Computed values

According to PBEsol, Mn₂GeSe₄ (space group I4̄2m, no. 121) (uniaxially strained by -2.4% along [001]) has a mean lateral strain ε_lat of 1.514 %.

According to r²SCAN, Ni₇Ta (space group Fm3̄m, no. 225) (lattice parameters set to CrNi₇ values) has an electronic DOS in a window of about ±0.2 eV centered on the Fermi energy of 0.841 states/eV per atom, a spin polarization around the Fermi energy of -68.74 % and a max. atomic spin moment ms of 0.928 μB.